Crystal  System  Functional  Remark  Result
the reaction CH3CH2CH3* → CH3CHCH3* + H* on W(110)  -  harmonic transition-state theory on optB88-vdW//rev-vdW-DF2  the same calculation in rev-vdW-DF2 missed its lab check on barriers  log10 of the forward rate constant in s⁻¹ (200 °C) 6.3; log10 of the forward rate constant in s⁻¹ (300 °C) 7.3; log10 of the forward rate constant in s⁻¹ (400 °C) 8.1; log10 of the backward rate constant in s⁻¹ (300 °C, per site at unit coverages) 4.9; log10 of the reaction probability per collision from the gas (300 °C) -4.2
a free-standing (110) film of 9 cation layers cut from rock salt (Fm-3m) GaN  bare  r2SCAN+rVV10  not checked against measurements; it may have no barrier to the lower form; only metastable  mean bond length of N bound to 4 cations (at the surface) 2.04 Å; mean Bader charge of N bound to 4 cations (at the surface) -1.45 e
a-In-Zn-O (cation ratio In:Zn = 1:1)  O atom (bonded to 4 Zn; 3.46 Å from the defect) at interstitial H (charge -1; as a hydroxyl; nearest metals Zn at 2.4 Å, Zn at 2.5 Å, Zn at 2.8 Å, Zn at 2.8 Å and Zn at 2.8 Å)  HSE06 on r2SCAN geometries  such values missed their lab check; a learned potential made the glass; it may ionize in a larger cell; metals trap two of the electrons, and in HSE06 such forms are almost never as stable as charge +1  quadrupole coupling C_Q of ¹⁷O 2.18 MHz
AlCpCl2 adsorbed on Al/Cu-terminated η2-CuAl(001) (axes b < c < a)  -  optB88-vdW//rev-vdW-DF2  the same calculation in rev-vdW-DF2 missed its lab check on binding energies  harmonic free energy of adsorption at 10 Pa (200 °C) -1.06 eV; harmonic free energy of adsorption at 10 Pa (300 °C) -0.79 eV; harmonic free energy of adsorption at 10 Pa (400 °C) -0.53 eV